DFT results

DFT (r2SCAN) run on Pb6Te3SeBr4 (P1, no. 1) finished: volume = 37.5 Å³/atom
DFT (r2SCAN) run on Hf3ZrC2Sn2 (P3m1, no. 156), neutral carbon-site vacancy (V(C)) (next to 6 Hf), vs. pure elements, 32 atoms/cell finished: defect formation energy = 3.55 eV
r2SCAN+D3(BJ) run on ZrSn4S2Se8 (P3m1), neutral Sn vacancy (site 4 of 4), 45-atom cell, from the pure elements (remark: doubtful: the cell's symmetry or starting geometry may have kept it from a lower structure) finished: defect formation energy = 5.59 eV
optB86b-vdW run on ZrTiV2N4 (R-3m, no. 166), substitutional boron on the nitrogen site (B(N)) (next to 3 Ti and 3 Zr), 4.17% B substitution (remark: doubtful: the cells may differ in a second way, such as a distortion that only some of them made, so their differences needn't come from the stated change) finished: density of states within about 0.4 eV of the Fermi level = 0.573 states/eV per atom
SG4 run on K2NbRuO6 (Fm-3m) finished: density of states within about 0.4 eV of the Fermi level = 0.490 states/eV per atom
N12 run on RuCo2Ni (P-6m2, no. 187), substitutional indium on the ruthenium site (In(Ru)), substituted fraction x = 1/9 finished: density of states within about 0.4 eV of the Fermi level = 1.396 states/eV per atom, spin polarisation near the Fermi level = -36.41 %, net spin moment of the cell = 31.86 μB, largest spin moment on one atom = 1.513 μB
DFT (r2SCAN) run on SnGe3SeTe3 (Pm, no. 6), substitutional copper on the tin site (Cu(Sn)), substituted fraction x = 1/4 finished: substitution energy = 0.56 eV
DFT (r2SCAN) run on ZnFePO5 (P-1, no. 2), neutral oxygen-site vacancy (V(O)) (site 2 of 5), 32-site supercell finished: largest shift of a host atom = 0.722 Å
evGW@r2SCAN run on Be2Si2SbAs3 (C2, no. 5) finished: computed band gap = 1.50 eV
hybrid DFT (HSE06) run on ordered AlP0.5As0.5 (R-3m, no. 166), (11-20)-oriented surface, 3.6 Å thick film finished: ionization energy = 5.01 eV
DFT (r2SCAN) run on Ga3N2As (P63mc, no. 186), substitutional manganese on the gallium site (Mn(Ga)) (next to 4 N), substituted fraction x = 1/24 finished: lattice constant a = 3.433 Å, lattice constant c = 17.27 Å, mean distance from the doped site to its 4 nearest neighbours = 2.137 Å, change in volume per atom = -0.083 %
SG4 run on TiSn2PtS8 (P-3m1, no. 164), substitutional indium on the tin site (In(Sn)), substituted fraction x = 1/6 (remark: doubtful: it includes the strain energy of another functional's geometry) finished: substitution energy = 0.76 eV